Simulation summary

formula  symmetry  functional  result  observed
Ba-In-Sn compound Ba2In5Sn12  Fd-3m  DFT (r2SCAN)  volumetric mass density 5.43 g/cc; energy relative to competing phases 58 meV/atom; energy of cohesion 3.07 eV/atom; Fermi-level density of states 0.53 per eV per atom  -
WMoC2  P-6m2  DFT (r2SCAN)  volumetric mass density 12.15 g/cc; energy relative to competing phases 2 meV/atom; energy of cohesion 7.37 eV/atom; Fermi-level density of states 0.17 per eV per atom  -
thallium aluminum oxide (Tl5AlO4)  P2_1/c  DFT (r2SCAN)  volumetric mass density 8.41 g/cc; energy relative to competing phases 36 meV/atom; energy of cohesion 3.83 eV/atom  -
ZnB2Se4  Pban  r²SCAN+rVV10  volumetric mass density 4.20 g/cc; energy relative to competing phases 158 meV/atom; energy of cohesion 3.80 eV/atom  -
Hf-Nb compound Hf2Nb  P-3m1  DFT (r2SCAN)  volumetric mass density 12.07 g/cc; energy relative to competing phases 121 meV/atom; energy of cohesion 6.26 eV/atom; Fermi-level density of states 1.48 per eV per atom  -
BeTi(BO3)2  R-3  DFT (r2SCAN)  volumetric mass density 3.62 g/cc; energy relative to competing phases 202 meV/atom; energy of cohesion 6.48 eV/atom  -
Sn-Bi compound SnBi3  Im-3m  r²SCAN+rVV10  volumetric mass density 9.55 g/cc; energy relative to competing phases 72 meV/atom; energy of cohesion 2.70 eV/atom; Fermi-level density of states 0.50 per eV per atom  -
orthorhombic CaTa2O6  -  DFT (r2SCAN)  volumetric mass density 7.41 g/cc; energy relative to competing phases -29 meV/atom; energy of cohesion 7.18 eV/atom  -
copper gallium aluminum selenide (CuGaAl4Se8)  P-42m  DFT (r2SCAN)  volumetric mass density 4.35 g/cc; energy relative to competing phases 9 meV/atom; energy of cohesion 3.83 eV/atom  -
GeSi  R-3m  DFT (r2SCAN)  volumetric mass density 3.92 g/cc; energy relative to competing phases 9 meV/atom; energy of cohesion 4.26 eV/atom  -
AuVS2  P63/mmc  DFT (r2SCAN)  volumetric mass density 7.55 g/cc; energy relative to competing phases -20 meV/atom; energy of cohesion 4.34 eV/atom  -
nickel platinum antimonide (Ni2PtSb)  I4/mmm  DFT (r2SCAN)  volumetric mass density 12.74 g/cc; energy relative to competing phases 105 meV/atom; energy of cohesion 4.50 eV/atom; Fermi-level density of states 0.65 per eV per atom  -
magnesium nitride (Mg3N2)  Ia-3  DFT (r2SCAN)  volumetric mass density 2.74 g/cc; energy relative to competing phases -366 meV/atom; energy of cohesion 3.86 eV/atom  density 2.71 g/cm³ (specific gravity), cohesive energy 439.58 kcal/mol (0 K)
Mg3MnO4  Pm-3m  r²SCAN+U  volumetric mass density 4.05 g/cc; energy relative to competing phases 31 meV/atom  -
Sn(NH3)BrCl  P1  rev-vdW-DF2  volumetric mass density 3.29 g/cc; energy relative to competing phases -5 meV/atom  -
ScCoSb  F-43m  DFT (r2SCAN)  volumetric mass density 6.60 g/cc; energy relative to competing phases 129 meV/atom; energy of cohesion 4.38 eV/atom; Fermi-level density of states 1.05 per eV per atom  -
lithium indium antimonide (LiInSb2)  Pca2_1  r²SCAN+rVV10  volumetric mass density 5.35 g/cc; energy relative to competing phases 111 meV/atom; energy of cohesion 2.69 eV/atom  -
K2HgZn2GeTe6  C2/c  r²SCAN+rVV10  volumetric mass density 5.14 g/cc; energy relative to competing phases 29 meV/atom; energy of cohesion 2.66 eV/atom  -
titanium indium carbide (Ti4InC3)  P6_3/mmc  DFT (r2SCAN)  volumetric mass density 5.65 g/cc; energy relative to competing phases 1 meV/atom; energy of cohesion 6.41 eV/atom; Fermi-level density of states 0.26 per eV per atom  -
ordered Mg2.5Zn0.5Sb2  I2_12_12_1  DFT (r2SCAN)  volumetric mass density 3.92 g/cc; energy relative to competing phases 19 meV/atom; energy of cohesion 2.43 eV/atom  -
Cs2LiAsO3  P2_1/m  DFT (r2SCAN)  volumetric mass density 4.26 g/cc; energy relative to competing phases 20 meV/atom; energy of cohesion 3.82 eV/atom  -
lithium nickel oxide (LiNiO2)  P2_1/c  r²SCAN+U  volumetric mass density 4.91 g/cc; energy relative to competing phases 25 meV/atom  LiNiO2 (R-3m): density 4.8 g/cm³
Ca-Al compound CaAl  Cmcm  r²SCAN+rVV10  volumetric mass density 2.06 g/cc; energy relative to competing phases 35 meV/atom; energy of cohesion 3.24 eV/atom; Fermi-level density of states 0.44 per eV per atom  -
Pb3GeS4  Pm  DFT (r2SCAN)  volumetric mass density 6.66 g/cc; energy relative to competing phases 54 meV/atom; energy of cohesion 3.54 eV/atom  -
thallium tantalum telluride (Tl3TaTe4)  I-43m  r²SCAN+rVV10  volumetric mass density 7.61 g/cc; energy relative to competing phases 14 meV/atom; energy of cohesion 3.53 eV/atom  -
calcium platinum oxide (Ca2Pt3O8)  R-3m  DFT (r2SCAN)  volumetric mass density 7.67 g/cc; energy relative to competing phases -19 meV/atom; energy of cohesion 4.92 eV/atom  -
SiO(SeO3)  Pna2_1  r²SCAN+rVV10  volumetric mass density 3.28 g/cc; energy relative to competing phases 91 meV/atom; energy of cohesion 4.94 eV/atom  -
LiGaAs  P-3m1  DFT (r2SCAN)  volumetric mass density 4.32 g/cc; energy of cohesion 2.98 eV/atom  -
CdGaSbS  I2_12_12_1  DFT (r2SCAN)  volumetric mass density 5.14 g/cc; energy of cohesion 2.77 eV/atom  -
ErOCl  R-3m  r²SCAN+rVV10  volumetric mass density 6.55 g/cc; energy relative to competing phases -113 meV/atom  -
scandium aluminum oxide (ScAlO3)  Pnma  DFT (r2SCAN)  volumetric mass density 3.55 g/cc; energy relative to competing phases 33 meV/atom; energy of cohesion 6.78 eV/atom  ScAlO3 (perovskite, Pnma): density 4.28 g/cm³
Ca3WO6  R-3  r²SCAN+U  volumetric mass density 4.79 g/cc; energy relative to competing phases -58 meV/atom  -